First-principles data

DD-RSH-CAM predicts that Zr on Sc's site in cubic Sc2O3 [Ia-3] (on the 8a site with 6 O neighbours at a mean 2.12 Å) (remark: this method missed its lab check) has a maximum stable charge state of 1 e and a lowest stable charge state q of -1 e.